DFT results

We ran r2SCAN+SOC on Hf replacing Sr in Sr2Pt3NiAl4 (C222, No. 21) (1/6 substitution) and found that its density of states within about 0.4 eV of the Fermi level is 0.531 states/eV per atom.
When PtNi3 (Cmmm, No. 65) is calculated with DFT (PBEsol), the density of states within about 0.4 eV of the Fermi level is 1.500 states/eV per atom, the spin polarisation near the Fermi level is -52.31 % and the largest spin moment on one atom is 0.723 μB.
When MgYAu2 (P4/mmm, No. 123) is calculated with HSE12, the density of states within about 0.4 eV of the Fermi level is 0.363 states/eV per atom.
We ran HSE06 hybrid DFT on Pb replacing In (site 1 of 2) in Cu15In4 (P4/mmm, No. 123) (x_Pb = 25%) and found that its density of states within about 0.4 eV of the Fermi level is 0.254 states/eV per atom.
We ran DFT (PBEsol) on La4Bi3Te (I4/mmm, No. 139) and found that its density of states within about 0.4 eV of the Fermi level is 0.361 states/eV per atom.
When Pt replacing Ni in Ti5Ni4P4 (P-1, No. 2) (1/8 substitution) is calculated with HSE06 hybrid DFT, the density of states within about 0.4 eV of the Fermi level is 0.450 states/eV per atom.
When Zr2PtPdGa2 (Amm2, No. 38) is calculated with r2SCAN meta-GGA, the density of states within about 0.4 eV of the Fermi level is 0.566 states/eV per atom.
When a neutral vacancy on the Ag sublattice (site 1 of 2) in CrAg3S4 (I-42m, No. 121) (cell size N_atoms = 32) is calculated with HSE06 hybrid DFT, the density of states within about 0.4 eV of the Fermi level is 0.301 states/eV per atom, the spin polarisation near the Fermi level is 74.48 %, the net spin moment of the cell is 3 μB and the largest spin moment on one atom is 1.974 μB.
When Y replacing Hf (site 2 of 3) in Hf3TaAl2C2 (P3m1, No. 156) (1/12 substitution) is calculated with r2SCAN meta-GGA, the density of states within about 0.4 eV of the Fermi level is 0.333 states/eV per atom.
When neutral antisite Mo on the W sublattice in VWMoRu (F-43m, No. 216) (cell size N_atoms = 32) is calculated with LAK, the density of states within about 0.4 eV of the Fermi level is 0.872 states/eV per atom.
We ran SG4 on Hf4C3Sb (P63/mmc) (remark: doubtful) and found that its density of states within about 0.4 eV of the Fermi level is 0.325 states/eV per atom.
When Zr3C2 (Immm, No. 71) is calculated with BEEF-vdW, the density of states within about 0.4 eV of the Fermi level is 0.483 states/eV per atom.
We ran HSE06 hybrid DFT on a neutral As-on-Pb antisite (3-fold site) in Pb2AsI (R3m) (28-atom cell) and found that its density of states within about 0.4 eV of the Fermi level is 0.157 states/eV per atom.
When a neutral vacancy on the Au sublattice in AuAg (P-3m1, No. 164) (cell size N_atoms = 36) is calculated with vdW-DF-C09 (remark: doubtful), the density of states within about 0.4 eV of the Fermi level is 0.321 states/eV per atom.
We ran LAK on ZrCo3Ni3Si6 (Cmm2, No. 35) and found that its density of states within about 0.4 eV of the Fermi level is 0.438 states/eV per atom, its spin polarisation near the Fermi level is -7.00 % and its largest spin moment on one atom is 1.174 μB.
We ran HISS on RuRhNi2Al4 (P4/mmm) and found that its density of states within about 0.4 eV of the Fermi level is 0.283 states/eV per atom.
When neutral antisite Ga on the Al sublattice in Sr3Ga3Al2 (P21/m, No. 11) (cell size N_atoms = 32) is calculated with r2SCAN meta-GGA, the density of states within about 0.4 eV of the Fermi level is 0.332 states/eV per atom.
When Ga replacing Al (11-fold site) in MgPtAl5 (P4/mmm, No. 123) (1/20 substitution) is calculated with r2SCAN+SOC, the density of states within about 0.4 eV of the Fermi level is 0.309 states/eV per atom.
When Mg4IrPdGe2 (P-6m2, No. 187) is calculated with SCAN, the density of states within about 0.4 eV of the Fermi level is 0.192 states/eV per atom.
When Sb replacing Sn (site 2 of 2) in TiPd12Sn3 (P4/mmm, No. 123) (1/6 substitution) is calculated with SOGGA, the density of states within about 0.4 eV of the Fermi level is 0.328 states/eV per atom.
We ran r2SCAN meta-GGA on a neutral vacancy on the Sr sublattice (site 2 of 2) in Sr3TaTi2O9 (P-3m1, No. 164) (cell size N_atoms = 30) and found that its density of states within about 0.4 eV of the Fermi level is 0.000 states/eV per atom.
We ran vdW-DF2 on Sc2Pt9Ni (P4/mmm, No. 123) and found that its density of states within about 0.4 eV of the Fermi level is 0.964 states/eV per atom.
We ran r2SCAN meta-GGA on Ti4C3Bi (R-3m, No. 166) (remark: doubtful: the average over energy may be far from the value at the Fermi level itself, and can even change the other way) and found that its density of states within about 0.4 eV of the Fermi level is 0.548 states/eV per atom.
We ran DFT (PBEsol) on a neutral vacancy on the Y sublattice in YAu5 (F-43m, No. 216) (cell size N_atoms = 24) and found that its density of states within about 0.4 eV of the Fermi level is 0.418 states/eV per atom.
We ran DFT-LDA on neutral antisite As on the Sb sublattice in La6Sb2AsTe3 (P-1, No. 2) (cell size N_atoms = 36) and found that its density of states within about 0.4 eV of the Fermi level is 0.400 states/eV per atom.
We ran HSE06 hybrid DFT on Ca3Cu4Ga4 (I-42m, No. 121) and found that its density of states within about 0.4 eV of the Fermi level is 0.381 states/eV per atom.
We ran OFR2 on neutral antisite Fe on the Cr sublattice in WCrFeAl (F-43m, No. 216) (cell size N_atoms = 32) (remark: doubtful) and found that its density of states within about 0.4 eV of the Fermi level is 0.756 states/eV per atom, its spin polarisation near the Fermi level is -57.92 %, its net spin moment of the cell is 5.987 μB and its largest spin moment on one atom is 0.823 μB.
When Al replacing Cd (site 1 of 2) in Cd4SnSe5 (C2/m, No. 12) (1/12 substitution) is calculated with HISS, the density of states within about 0.4 eV of the Fermi level is 0.072 states/eV per atom.
When a neutral vacancy on the Cu sublattice (site 2 of 4) in PtPd2Cu9 (P4/mmm, No. 123) (cell size N_atoms = 48) is calculated with r2SCAN meta-GGA, the density of states within about 0.4 eV of the Fermi level is 0.380 states/eV per atom.
When ScZr3Rh12 (P4/mmm, No. 123) is calculated with r2SCAN+D3(BJ), the density of states within about 0.4 eV of the Fermi level is 0.832 states/eV per atom.
We ran vdW-DF3-opt2 on W replacing Ir in Nb3Ir (Pm-3n, No. 223) (1/8 substitution) and found that its density of states within about 0.4 eV of the Fermi level is 0.788 states/eV per atom.
When Bi3Se4 (R-3m, No. 166) is calculated with rVV10, the density of states within about 0.4 eV of the Fermi level is 0.409 states/eV per atom.